Calculated properties

| Compound | System | Method | Remark | Δ$_r$H(298 K) [eV] |
|---|---|---|---|---|
| overall reaction MoCl4(g) + (2/3) Al(CH3)3(g) = Mo(s) + (2/3) AlCl3(g) + 2 CH3Cl(g) | - | ωB97M-V with measured sublimation enthalpies | this method missed its lab check | -2.02 |
| reaction Ir(EtCp)(cod)(g) + 9/2 CH3CH2OH(g) → Ir(s) + 9/2 CH3CHO(g) + 15/2 C2H4(g) | cod: 1,5-cyclooctadiene | CCSD(T) with measured sublimation enthalpies | - | 5.94 |
| reaction Rh(C2H4)2(acac)(g) + 3/2 N2H4(g) → Rh(s) + 2 C2H4(g) + 3 HCN(g) + 2 CO(g) + 5 H2(g) | acac: acetylacetonate | CCSD(T) with measured sublimation enthalpies | - | 3.92 |
| reaction Ni(dmap)2(g) + 2 SiH3CH3(g) → NiSi2(s) + CH3N(CH3)CH2C(CH3)O(g) + CH3NCH2(g) + HCHO(g) + C2H2(g) + 5 H2(g) + 2 CH3(g) | dmap: 1-dimethylamino-2-propoxide | CCSD(T) with measured sublimation enthalpies and rev-vdW-DF2's formation energy of the solid | - | 7.93 |